According to r2SCAN meta-GGA, ScPt6Cu (P4/mmm) has a plasma frequency ω_p of 5.41 eV, a root-mean-square Fermi velocity of 4.20 ×10⁵ m/s, a figure of merit ρ_0λ of 7.76 ×10⁻¹⁶ Ω m², a lowest Drude plasma frequency of 5.15 eV, a maximum Drude plasma frequency of 5.53 eV and a resistivity–mean free path product along the best axis of 7.52 ×10⁻¹⁶ Ω m².